Calculated properties

compound  space group  method  remark  energy relative to the composition-weighted average of SiO2 and GeO2 in their P63/mmc forms [meV/atom]
trigonal SiGe3O8  P3m1  DFT (PBEsol)  doubtful: the cell and its end members may not have kept one structure  10.46
hexagonal SiGeO4  P63mc  SCAN  doubtful: it includes the strain energy of another functional's geometry  7.364